Ru (0001), bare, inhibitor layer of phenylphosphonic acid (bound by PhPO3H2 → PC6H6O3* + ½ H2), 1.57 nm² cell, 0.6 molecules per nm² by r2SCAN+rVV10 -> work function (WF) 4.39 eV
Σ5 (210)[001] symmetric tilt grain boundary in rock-salt MgO by DFT (PBEsol) (remark: not checked against measurements) -> grain boundary energy 1.482 J/m^2
perovskite (SrTiO$_3$)_8 containing 2 Sr-site La and 2 Ti-site Sc, one quasi-random cell, stress-free, space group Cc, pseudocubic axes a ≤ b ≤ c, single domain at 0 K and fixed strain by r2SCAN+rVV10 with PBEsol's Born charges and ε∞ (remark: this method missed its lab check; seems to include a switch that may be irreversible; the cell is polar, so this may be a frozen ferroelectric's response; omits the quantum motion that keeps real SrTiO3 non-polar) -> large-signal ε$_r$ (E ∥ c, ±1 MV/cm) 251, field-induced polarisation along c at 1 MV/cm, stiffer sense 5.62 μC cm⁻², electrostatic energy density stored under a c-axis field of 1 MV/cm in the stiffer sense 2.60 J/cm³, P(1 MV/cm) − P(0) along c in the softer sense 38.62 μC cm⁻², W$_{st}$ at 1 MV/cm (field along the softer of ±c) 4.66 J/cm³
gas-phase dissociative ionization e⁻ + TiCl4(SMe2) → TiCl4⁺ + Me2S + 2 e⁻ by r2SCAN-D4//ωB97X-D3(BJ) (remark: not checked against measurements) -> thermochemical onset at 0 K 11.63 eV
electron-induced cleavage of a free Mo(C2H4)(CO)5 molecule into neutral Mo(CO)5, the C2H4⁺ fragment ion and 2 outgoing electrons by r2SCAN-D4//ωB97X-D3(BJ) (remark: not checked against measurements) -> thermochemical onset at 0 K 11.36 eV
Ta(110) with 4.9×10¹⁴ cm⁻² Cl adsorbed on the terrace, etch step *TaCl3 + *Cl → TaCl4(g) (the Ta is an adatom, and takes Cl from the terrace), 1.23 nm² cell by rev-vdW-DF2//r2SCAN+rVV10 (remark: not checked against measurements; the open-shell product is less sure) -> reaction energy including product desorption 4.35 eV, energy to desorb the gaseous product from its lowest-energy adsorbed form found 4.15 eV
amorphous SiO$_2$ surface at a coverage of 4.1 OH per nm², Si atom (in C2H7NSi; bonded to H and N, and to 2 O of the surface) of the adsorbed product of the step O-H* + O-SiH(NMe2)2* → (O)2SiH(NMe2)* + HNMe2 (earlier: SiH(NMe2)3 binds at O-H and loses NMe2 as HNMe2), coverage 0.69 per nm² by PBEsol ΔSCF on r2SCAN+rVV10 geometries (remark: not checked against measurements; one small patch, and a learned potential made the glass; the surface is metastable, as it has a lower form; the product may have lower forms) -> core-level Si 2p3/2 binding-energy shift (relative to Si bonded to H and 3 N in gaseous SiH(NMe2)3) 1.53 eV
gas-phase reaction Al(CH3CH(CH3)O)(CH3)2 + Si(OH)(OSiH3)3 → Al(CH3CH(CH3)O)(CH3)(OH) + Si(CH3)(OSiH3)3, second reactant: a molecular model of a lone silanol; surface modeled: silica by ωB97X-D3(BJ) -> Δ$_r$S(298 K, 1 bar) -41.3 J/(mol K), ΔZPE_rxn 4.6 kJ mol⁻¹
aqueous conversion of [Pb(C3H4N2)(H2O)3]²⁺ (distorted seesaw, singlet, ligand bound by 1 ring N, protonated at ring N) to [Pb(C3H4N2)(H2O)5]²⁺ (pentagonal pyramidal, singlet, ligand bound by 1 ring N, protonated at ring N), balanced by liquid water; ligand, in any protonation state: imidazole by r2SCAN-D4/SMD//B3LYP-D4 with no outer waters (remark: not checked against measurements) -> ΔG⦵ at 25 °C 10.2 kJ mol⁻¹
hydrogenated amorphous silicon carbonitride (SiCN:H) with 21% H (modelled as Si46N32C26H28), one triplet O2 molecule by transition-state theory on r2SCAN on r2SCAN+rVV10 geometries (remark: not checked against measurements; the glass is a bond-switching model; the search can miss sites where the gas takes an electron or reacts; for the intact gas, which may also react with the glass; may be too low, as a cell with no path isn't counted; uncertain by an order of magnitude or more; a real film may be far more permeable; in some cells another electronic state may be lower) -> median log10 gas permeability over 3 cells (mol·m⁻¹·s⁻¹·Pa⁻¹, dilute limit, 25 °C) -39.9, median log10 gas permeability over 3 cells (mol·m⁻¹·s⁻¹·Pa⁻¹, dilute limit, 200 °C) -30.9, median log10 gas permeability over 3 cells (mol·m⁻¹·s⁻¹·Pa⁻¹, dilute limit, 400 °C) -26.2
the gas-phase dissociative ionization e⁻ + Ge(hmds) → Ge + hmds⁺ (rearranged) + 2 e⁻, hmds: bis(trimethylsilyl)amido by r2SCAN-D4//ωB97X-D3(BJ) (remark: not checked against measurements; an atom's spin-orbit lowering may be too small) -> thermochemical onset at 0 K 9.45 eV
gaseous Nb(OEt)5, name: pentaethoxoniobium by PBE0-D3(BJ)//ωB97X-D3(BJ) (remark: not checked against measurements) -> vertical IP 8.96 eV, adiabatic ionisation potential (AIP) 7.81 eV, EA_adiab 0.54 eV, vertical electron detachment energy of the anion 1.23 eV
otherwise Cl-covered Ge(001)-2×1, reaction GaCl3(g) → GaCl2* + Cl* (dissociative adsorption) at the two atoms of one dimer (bare Ge and bare Ge), 2.56 nm² cell by HSE06-D3(BJ)//r2SCAN+rVV10 (remark: r2SCAN+rVV10 missed its lab check on barriers; a higher saddle may lie on the way; a lower path may exist; the saddle covers only a later part of the step) -> E$_a$ from the start of the path 0.03 eV, transition state energy with respect to the isolated reactants -1.77 eV, ΔE‡_rev 0.11 eV
ZnTe (zinc telluride), H diffusing interstitially, path: the lowest for long-range travel, charge -1 by DFT (PBEsol) (remark: a rival form or path lies close; not checked against measurements) -> minimum eigenvalue of ΔP$_{ij}$ = P$_{ij}$(saddle) − ⟨P$_{ij}$(ground state)⟩, averaged over orientations, P being the elastic dipole tensor (positive for expansion) -5.6 eV, intermediate principal component of the activation elastic dipole, saddle point minus orientation-averaged ground state (positive if it expands the crystal) -5.2 eV, largest principal value of the saddle-point elastic dipole tensor relative to the orientationally averaged ground-state dipole tensor (positive for lattice expansion) 8.4 eV
a-In–Ga–Zn–O with cation ratio In:Ga:Zn = 2:1:2, Ga atom (bonded to 4 O at 1.84 to 1.97 Å), defect-free, quenched sample 3 by r2SCAN meta-GGA (remark: such values missed their lab check; a learned potential made the glass) -> ⁷¹Ga C_Q 27.8 MHz, asymmetry parameter of the nuclear quadrupole interaction 0.47
cyclo-CH$_2$CH$_2$CH$_2$CH$_2$CH$_2$CH$_2$CH$_2$CH$_2$_ads at the Ir(211) surface by detailed balance with unit sticking on rev-vdW-DF2 (remark: this method missed its lab check on binding energies) -> log₁₀ of the desorption rate coefficient in s⁻¹ at 200 °C 6.3, log₁₀ of the desorption rate coefficient in s⁻¹ at 300 °C 8.1, log₁₀ of the desorption rate coefficient in s⁻¹ at 400 °C 9.3
tetragonal (P42/nmc) ZrO2 with Ba on 6.25% of the cation sites and Mo on 6.25% of the cation sites, stress-free, one quasi-random Zr28Ba2Mo2O64 cell by r2SCAN+rVV10 (remark: not checked against measurements; the tetragonal cell is distorted, and is tetragonal only on average) -> smallest pseudocubic lattice constant 5.139 Å, median of the three pseudocubic lattice parameters 5.170 Å, longest pseudocubic lattice constant 5.249 Å
a-In–Ga–Zn–O with cation ratio In:Ga:Zn = 1:1:4, In atom (neighbours O at 2.02, 2.12, 2.14, 2.17 and 2.26 Å; nearest metal Zn at 3.02 Å), defect-free, quenched sample 2 by HSE06 ΔSCF on r2SCAN geometries (remark: not checked against measurements; a learned potential made the glass) -> In 3d core-level binding energy shift relative to the In average in the defect-free film -0.23 eV
initially clean Cu(110) after adsorption of 5.6 Cl atoms per nm², removal of one surface atom as CuCl2(g), 0.72 nm² cell by RPBE//r2SCAN+rVV10 (remark: not checked against measurements; an upper bound) -> removal energy at the easiest site found, with any ligands taken from the surface 3.14 eV
otherwise hydrogen-terminated 4H-SiC(000$\bar{1}$) surface with steps one bilayer high, reaction C3H8(g) → CH(CH3)2* + H* (dissociative adsorption) at two neighbouring atoms of a step's edge (bare Si and bare Si), 2.62 nm² cell by ωB97M-V//r2SCAN+rVV10 (remark: r2SCAN+rVV10 missed its lab check on barriers; a spin crossing wasn't calculated; a structure isn't fully relaxed) -> activation energy from the adsorbed state 0.80 eV, overall energy barrier (largest rise from any state to a later one) 0.80 eV
overall reaction W(CO)$_6$(g) + 2 SiH$_3$N(CH$_3$)$_2$(g) = WSi$_2$(s) + 2 HN(CH$_3$)$_2$(g) + 6 CO(g) + 2 H$_2$(g) by optB88-vdW//rev-vdW-DF2 (remark: this method missed its lab check, putting depositions too far uphill) -> E$_{elec}$(products) − E$_{elec}$(reactants) 4.64 eV, Gibbs reaction energy at 200 °C, all gases at 1 bar each -0.04 eV, Gibbs reaction energy at 300 °C, all gases at 1 bar each -0.95 eV, Gibbs reaction energy at 400 °C, all gases at 1 bar each -1.86 eV
protonolysis reaction MoOF$_4$(g) + HCl(g) → MoOClF$_3$(g) + HF(g) by ωB97M-V//ωB97X-D3(BJ) (remark: this method missed its lab check on activation energies; part of the path wasn't followed, so the barrier may be higher) -> Δ‡H at 298 K (singlet PES, referenced to separated reactants) 46.2 kJ mol⁻¹
unsupported (111) nanosheet comprising 5 cationic layers of orthorhombic Pca21-Hf$_{0.5}$Zr$_{0.5}$O$_2$, polar axis c, Hf and Zr in alternate planes, at +1.5% biaxial strain, bare by r2SCAN+rVV10 (remark: this method missed its lab check) -> cation interlayer relaxation Δd_1,2 vs. bulk (counted from the P+ surface) -1.6 %, cation interlayer relaxation Δd_2,3 vs. bulk (counted from the P+ surface) 0.4 %, cation interlayer relaxation Δd_3,4 vs. bulk (counted from the P+ surface) -0.1 %, cation interlayer relaxation Δd_4,5 vs. bulk (counted from the P+ surface) -0.6 %
formation of the SH⁺ fragment ion via e⁻ + As(SH) → As + SH⁺ + 2e⁻ in the gas phase by PBE0-D3(BJ)//ωB97X-D3(BJ) (remark: not checked against measurements) -> thermochemical onset at 0 K 12.94 eV
GaN (gallium mononitride), Ni diffusing interstitially, path: the lowest for long-range travel within one plane, charge 0 by r2SCAN meta-GGA (remark: not checked against measurements) -> diffusion energy barrier 0.94 eV, migration volume (positive if pressure raises the barrier) 0.4 Å³, rate of change of the diffusion barrier with equibiaxial tensile strain in the (001) plane 49 meV/%, min. dE_m/dε over orientations (uniaxial stress ∥ [100], tensile ε > 0) -4 meV/%, max. dE_m/dε over orientations (uniaxial stress ∥ [100], tensile ε > 0) 29 meV/%
amorphous SiOCN with 11% H (modelled as Si40O40N18C10H14), reaction Si-N + NH3 → Si-NH2 + H-N of one molecule with one Si-N bond, at one 1.73 Å bond picked as typical, with the attacked Si bonded to 2 O, 1 N and 1 C, and the leaving N to 3 Si at angles of 116° and 118° to the bond by transition-state theory on r2SCAN+rVV10 (remark: not checked against measurements; the glass is a bond-switching model; the attacked bond doesn't fully break; a higher saddle may lie on the way; no tunnelling or back reaction) -> log10 prefactor (s⁻¹, incl. ZPE term, 25 °C) 11.7, common logarithm of the rate constant in s⁻¹ at T = 400 °C, given a molecule neighboring the bond -10.3, log10 of the rate in s⁻¹, normalized per bond, at the equilibrium gas loading for 1 bar and 400 °C -11.8, log10 prefactor (s⁻¹, incl. ZPE term, 400 °C) 10.9, common logarithm of the rate constant in s⁻¹ at T = 900 °C, given a molecule neighboring the bond -1.5, log10 of the rate in s⁻¹, normalized per bond, at the equilibrium gas loading for 1 bar and 900 °C -4.6
amorphous Si3N4 with 4.3 NH2 and 4.3 NH per nm², MoO2Cl2 adsorbed on a full inhibitor layer of benzoic acid (bound by PhCOOH + NH2* → C7H5O2* + NH3; 4.3 per nm²), less one molecule per cell,, 1.16 nm² cell by transition-state theory on HSE06-D3(BJ)//r2SCAN+rVV10 (remark: not checked against measurements; one patch of a glass that a learned potential made; the slab has a lower form; with estimated vibrations) -> Arrhenius E$_{des}$ for intact molecular desorption at 400 °C 0.61 eV, 250 °C rate constant for desorption as the intact molecule, as log10(k/s⁻¹) 10.5, 400 °C rate constant for desorption as the intact molecule, as log10(k/s⁻¹) 11.9, 550 °C rate constant for desorption as the intact molecule, as log10(k/s⁻¹) 12.7
Al/Sc-terminated Al$_3$Sc(111) with adsorbed CH$_2$NH$_2$ by RPBE//rev-vdW-DF2 (remark: the same calculation in rev-vdW-DF2 missed its lab check) -> formation energy w.r.t. CH$_4$(g) + NH$_3$(g) + H$_2$(g) 1.21 eV
a-In–Ga–Zn–O with cation ratio In:Ga:Zn = 10:1:1, In atom (bonded to 5 O; 3.96 Å from the defect) at interstitial H (charge -1; as a hydroxyl; nearest metals Ga at 2.4 Å, In at 2.4 Å, Zn at 2.6 Å, In at 2.8 Å and In at 3.1 Å) by r2SCAN meta-GGA (remark: not checked against measurements; a learned potential made the glass; metals trap two of the electrons, and in HSE06 such forms are almost never as stable as charge +1; includes a lasting rearrangement of the glass; without the cell's charged background, about 0.2 eV higher per unit of positive charge; with the core hole its sign may differ) -> ΔE$_B$(In 1s, initial state) with respect to the pristine-film In average 0.21 eV, initial-state In 1s core-level binding energy shift relative to the same atom in the defect-free structure 0.39 eV
the reaction Ni(CO)4* → Ni(CO)3* + CO* on Al/Ni-terminated NiAl(110) precovered with 4.3 CO per nm², 0.94 nm² cell by RPBE//rev-vdW-DF2 (remark: an adsorbed state may be short-lived; it may split as it lands; the reactant is unbound in this method, so this means little) -> barrier height from the adsorbed reactant to the transition state 0.09 eV
hydroxylated α-Al$_2$O$_3$(0001) slab carrying 15.3 bridging OH groups per square nanometer of surface, O atom (in C10H14IrO4; bonded to C and Ir; O-C 1.28 Å, O-Ir 1.99 Å; one of 2 alike) of the adsorbed product of the step O-H* + Ir(acac)3 → O-Ir(acac)2* + Hacac, coverage 0.73 per nm² by r2SCAN ΔSCF on r2SCAN+rVV10 geometries (remark: its lab check passed, but had no case like this; the product may have lower forms) -> O 1s core-electron binding energy (CEBE) from the adsorbate-free substrate's vacuum level on a scale anchored to one measured line 536.40 eV, O 1s binding energy shift relative to the substrate peak 2.16 eV, initial-state contribution to the substrate-referenced oxygen 1s binding-energy shift 2.53 eV, O 1s XPS shift due to final-state effects, measured from the substrate's own peak -0.37 eV
gas-phase reaction NbO(OtBu)3 → NbO(OH)(OtBu)2 + Me2C=CH2 by r2SCAN-D4//PBE0-D3(BJ) (remark: not checked against measurements) -> 298 K reaction enthalpy 77.8 kJ mol⁻¹